- Cu atom dissolved interstitially in amorphous Sc2O3, charge 0, mean over cells: HSE06 on r2SCAN geometries (remark: not checked against measurements; a learned potential made the glass; charge or spin leaves the guest in some cells) activation barrier for moving 10 Å from the ground-state site 1.30 eV
- gaseous Ru(cod), name: (1,5-cyclooctadiene)ruthenium: B2GP-PLYP-D3(BJ)//ωB97X-D3(BJ) (remark: not checked against measurements; more diffuse functions might bind the anion more) adiabatic electron affinity E_ea 0.11 eV, vertical detachment energy (VDE) of the anion 0.10 eV
- orthorhombic HfO2 (Pbcn, nonpolar) doped with 12.5 cation% Al and 6.25 anion% F, stress-free, one quasi-random Hf28Al4O60F4 cell: r2SCAN+rVV10 (remark: not checked against measurements; a more distorted form of the stress-free polar phase is lower) ΔE relative to the polar Pca2_1 phase -8.3 meV per formula unit
- amorphous InGaZnO_x (In/Ga/Zn molar ratio 4/1/1), In atom (bonded to 6 O at 2.05 to 2.38 Å), defect-free, quenched sample 4: r2SCAN (remark: such values missed their lab check, which had only other elements; a learned potential made the glass; the sign means little, as η is near 1) ¹¹⁵In NQCC (C_Q) -151 MHz, η (EFG) 0.99